Computed values

r2SCAN gives As substituting for Se in Cd2SnS2Se (space group P3m1) (1 in 4) a substitution energy of 1.1 eV.
SevenNet-l3i5 (machine-learned potential) predicts that an arsenic atom occupying a cobalt lattice site (AsCo) in Heusler SnCo2Mn (sublattice concentration 1/16) has a substitution energy of 2.1 eV.
rVV10 predicts that a selenium atom occupying a chlorine lattice site (SeCl) (site 1 of 3) in orthorhombic Ru2Cl5Br (space group Amm2, orthorhombic) (sublattice concentration 1/20) has a substitution energy of 0.9 eV.
PBEsol predicts that an indium atom occupying a strontium lattice site (InSr) (site 2 of 2) in α-SrSiO3 (sublattice concentration 1/6) has a substitution energy of 5.7 eV.